DFT results

alpha-Si3N4, vanadium atom occupying a Si lattice site, substitutional on Wyckoff letter c (multiplicity 6), nitrogen coordination number 4, mean neighbour distance 1.74 Å
functional: DFT (r2SCAN)
local magnetic moment on the V atom in charge state -2, within its PAW sphere: 2.41 μ_B

H3O⁺-mediated Ti–O bond hydrolysis in Ti(OH)3–OTi(OH)3 (TiO2 cluster model) in aqueous solution, explicit solvation by 3 extra waters, 1 molar etchant, hydrolytic mechanism
functional: LC-ωPBE-D3(BJ)/SMD//B3LYP-D4
remark: this method missed its lab check; includes the metal's uptake of water; the metal may hold too few waters; forms with a further bridge, which can be much lower, were left out
ΔG of the reactant complex vs. separated reactants (25 °C): 7.8 kJ mol⁻¹
free energy change from the separate reactants to the Ti-O bond-breaking transition state at 25 °C: 44.8 kJ mol⁻¹
ΔG of the product complex vs. separated reactants (25 °C): 33.5 kJ mol⁻¹

the gas-phase dissociative ionization e⁻ + SnCl2(NHMe2) → SnCl(NHMe2)⁺ + Cl + 2 e⁻
functional: ωB97M-V//ωB97X-D3(BJ)
remark: not checked against measurements
thermochemical onset at 0 K: 10.17 eV

iridium germanide IrGe [Pnma], DFT-r2SCAN optimised structure, b_0 < a_0 < c_0
functional: DFT (r2SCAN)
Fermi velocity averaged over the Fermi surface: 5.94 ×10⁵ m/s

single adatom of Cu on the Ru(0001) substrate capped with one pseudomorphic Pd layer
functional: transition-state theory on PBEsol with r2SCAN+rVV10's prefactor
remark: not checked against measurements; the added element's arrangement is assumed; only a scale, as the barrier is under 3 kT
single-path hopping rate in the most favourable direction at 250 °C: 2.1e+11 s⁻¹
single-path hopping rate in the most favourable direction at 400 °C: 3.5e+11 s⁻¹

near-interface oxygen vacancy in a-Al2O3/a-InGaZnO4, 1.2 Å into the amorphous Al2O3 from interface 1, total charge +1, reaction: H in the O vacancy → the vacancy + H on a nearby anion
functional: HSE06 + transition-state theory with a kT/h prefactor
remark: one path at one site in one model; the products have a lower arrangement; not checked against measurements
log10 of the ZPE-corrected reverse rate constant in s⁻¹ at 125 °C: 3.2
log10 of the ZPE-corrected reverse rate constant in s⁻¹ at 400 °C: 7.4

defective TiO2 (structure type α-PbO2) with 1 Ti missing and 4 O substituted by F in 16 f.u., most stable arrangement identified, C2 cell fully relaxed at 0 GPa
functional: r2SCAN+rVV10
remark: not checked against measurements; the α-PbO2-type cell's phonons weren't tested
avg. bond distance for Ti: 1.934 angstrom
effective co-ordination number of titanium: 5.5

amorphous In-Ga-Zn oxide (In:Ga:Zn = 5:1:3), O atom (bonded to 1 In and 2 Zn; to 1 In and 3 Zn without the defect; 3.22 Å from the defect) at an O vacancy holding one H (charge -1; as H on metal; the missing O was bonded to 1 Ga and 2 Zn; nearest metals In at 1.6 Å, In at 1.8 Å, Zn at 1.9 Å, Zn at 3.5 Å and In at 3.6 Å)
functional: DFT (r2SCAN)
remark: not checked against measurements; a learned potential made the glass; it may ionize in a larger cell; metals trap two of the electrons, and in HSE06 such forms are almost never as stable as charge +1; without the cell's charged background, about 0.2 eV higher per unit of positive charge; with the core hole its sign may differ
initial-state oxygen 1s core-electron binding energy minus its mean value in the film without defects: -0.38 eV
change in the atom's initial-state O 1s binding energy on introducing the defect: -0.21 eV